Al5Ir (#47), under biaxial strain of +1.6% in the (010) plane / PET-OMAD-S (machine-learned potential) / lowest optical phonon at the zone centre (negative if imaginary): 108.5 cm⁻¹
NaGeCl3 (#161), under biaxial strain of +0.75% in the (0001) plane / hybrid DFT (HSE06) / theoretical smallest direct gap: 4.893 eV
Al4GeO8 (C2/m), +1% uniaxial strain along [100] / DFT (r2SCAN) / theoretical band gap: 4.79 eV
Ni2CaSiAs (#107) / TM / volume: 15.3 Å³ per atom
Pt3Ta5 (#65) / DFT-PBEsol / lowest optical phonon at the zone centre (negative if imaginary): 62.52 cm⁻¹ / electron-phonon coupling constant λ: 0.741 / electrons' mean free path at 300 K: 2.913 nm
CsYSnCl6 (P312), -2.25% biaxial strain in the (0001) plane, other dimensions held / DFT-PBEsol / mean electronic relative permittivity: 3.017 / long-wavelength refractive index (mean over directions): 1.737 / birefringence (extraordinary less ordinary index): -0.160
Sc2Ru3In (Cmmm) / OFR2 / volume: 16.1 Å³ per atom
SnCu2Mg (#225) / hybrid DFT (HSE06) / theoretical band gap: 0.00 eV